a-SiO2 with an OH site density of 4.1 sites/nm², bis(cyclopentadienyl)dimethylhafnium adsorbed on a full inhibitor layer of bis(dimethylamino)dimethylsilane (bound by SiMe2(NMe2)2 + H* → SiC4H12N* + C2H7N; 2.1 per nm²), less one molecule per cell,, lateral cell area: 1.45 nm² by rev-vdW-DF2//r2SCAN+rVV10 (remark: not checked against measurements; one patch of a glass that a learned potential made; the reference layer relaxed to a lower form; the slab has a lower form) → molecular adsorption energy (negative if bound) -0.73 eV